Simulation summary

Calculations on BaCdSeSO8 (space group P1, no. 1) with HSE06 hybrid DFT (remark: doubtful: it includes the strain energy of another functional's geometry) yield an energy of mixing from BaCdS2O8 and BaCdSe2O8 in the R-3 structure of 3.084 meV/atom.